| formula | symmetry | system | theory | remark | result |
|---|---|---|---|---|---|
| Cu | No. 225 | unsupported 1.07-nm-thick nanosheet with (100) faces, made, 6 atomic layers thick, top surface covered by an ordered oxygen overlayer at 7.8 atoms nm⁻², T = 300 K, current ∥ [001] | RPBE on rescaled r2SCAN geometries | not checked against measurements | ballistic conductance per width 10.6 G₀/nm; ballistic conductance per cross-sectional area 0.746 ×10¹⁵ S/m²; ratio to the bulk's ballistic conductance per area 0.710; ratio to the bulk's conductivity (at the same constant relaxation time) 0.579; ratio to the clean film's ballistic conductance (along the same crystal direction) 0.759 |
| RuAl | Pm-3m | free-standing 0.78 nm thick (111) film, 9 atomic layers, both faces Al-terminated, 300 K, current along [1-21] | r²SCAN | not checked against measurements | ballistic conductance per width 5.00 G₀/nm; ballistic conductance per cross-sectional area 0.500 ×10¹⁵ S/m²; ratio to the bulk's ballistic conductance per area 0.366; ratio to the bulk's conductivity (at the same constant relaxation time) 0.192 |
| Ir | No. 225 | unsupported 2.32-nm-thick nanosheet with (110) faces, made, 17-monolayer film, J ∥ [001], 300 K | PBEsol on rescaled r2SCAN geometries | not checked against measurements | ballistic conductance per width (Fermi level shifted by -0.2 eV) 35.2 G₀/nm; ballistic conductance per width (Fermi level shifted by -0.1 eV) 36.1 G₀/nm; ballistic conductance per width (Fermi level shifted by +0.1 eV) 40.1 G₀/nm; ballistic conductance per width (Fermi level shifted by +0.2 eV) 41.0 G₀/nm |
| Mo | No. 229 | unsupported 0.63-nm-thick nanosheet with (100) faces, made, 4 atomic layers thick, top surface covered by an ordered hydrogen overlayer at 10.1 atoms nm⁻², T = 300 K, current ∥ [001] | RPBE on rescaled r2SCAN geometries | not checked against measurements | ballistic conductance per width 9.02 G₀/nm; ballistic conductance per cross-sectional area 1.10 ×10¹⁵ S/m²; ratio to the bulk's ballistic conductance per area 0.883; ratio to the bulk's conductivity (at the same constant relaxation time) 0.523 |
| MoP | P-6m2 | free-standing 1.75 nm thick (0001) film, 11 atomic layers, both faces Mo-terminated, with 5.5 F atoms/nm² adsorbed in an ordered layer on the top face, 300 K, current along [1-100] | PBEsol + non-self-consistent spin-orbit coupling on rescaled r2SCAN geometries | not checked against measurements | ballistic conductance per width 13.8 G₀/nm; ballistic conductance per cross-sectional area 0.614 ×10¹⁵ S/m²; ratio to the bulk's ballistic conductance per area 0.991; ratio to the bulk's conductivity (at the same constant relaxation time) 0.587; ratio to the clean film's ballistic conductance (along the same crystal direction) 0.989 |
| CoSi2 | Fm-3m | free-standing 1.53 nm thick (111) film, 15 atomic layers, both faces Si-terminated and cut 0.77 Å above the next Co layer, 300 K, current along [10-1] | PBEsol on rescaled r2SCAN geometries | not checked against measurements | ballistic conductance per width (Fermi level shifted by -0.2 eV) 16.9 G₀/nm; ballistic conductance per width (Fermi level shifted by -0.1 eV) 16.0 G₀/nm; ballistic conductance per width (Fermi level shifted by +0.1 eV) 14.8 G₀/nm; ballistic conductance per width (Fermi level shifted by +0.2 eV) 12.9 G₀/nm |
| Al3Sc intermetallic | No. 221 | unsupported 1.18-nm-thick nanosheet with (111) faces, made, 5 atomic layers thick, top surface covered by an ordered hydrogen overlayer at 3.5 atoms nm⁻², T = 300 K, current ∥ [10-1] | r²SCAN | not checked against measurements | ballistic conductance per width (Fermi level shifted by -0.2 eV) 5.23 G₀/nm; ballistic conductance per width (Fermi level shifted by -0.1 eV) 4.69 G₀/nm; ballistic conductance per width (Fermi level shifted by +0.1 eV) 5.50 G₀/nm; ballistic conductance per width (Fermi level shifted by +0.2 eV) 5.25 G₀/nm |
| NiAl intermetallic | No. 221 | unsupported 1.82-nm-thick nanosheet with (110) faces, made, 9 atomic layers thick, top surface covered by an ordered oxygen overlayer at 8.6 atoms nm⁻², T = 300 K, current ∥ [1-10] | RPBE on rescaled r2SCAN geometries | not checked against measurements | ballistic conductance per width 13.6 G₀/nm; ballistic conductance per cross-sectional area 0.569 ×10¹⁵ S/m²; ratio to the bulk's ballistic conductance per area 0.571; ratio to the bulk's conductivity (at the same constant relaxation time) 0.399; ratio to the clean film's ballistic conductance (along the same crystal direction) 0.638 |
| Rh | No. 225 | unsupported 2.28-nm-thick nanosheet with (100) faces, made, 12-monolayer film, J ∥ [011], 300 K | RPBE on rescaled r2SCAN geometries | not checked against measurements | ballistic conductance per width 52.8 G₀/nm; ballistic conductance per cross-sectional area 1.77 ×10¹⁵ S/m²; ratio to the bulk's ballistic conductance per area 0.783; ratio to the bulk's conductivity (at the same constant relaxation time) 0.605 |
| IrAl intermetallic | No. 221 | unsupported 2.96-nm-thick nanosheet with (110) faces, made, 14-monolayer film, J ∥ [1-10], 300 K | PBEsol + non-self-consistent spin-orbit coupling on rescaled r2SCAN geometries | not checked against measurements | ballistic conductance per width 9.51 G₀/nm; ballistic conductance per cross-sectional area 0.249 ×10¹⁵ S/m²; ratio to the bulk's ballistic conductance per area 0.812; ratio to the bulk's conductivity (at the same constant relaxation time) 0.637 |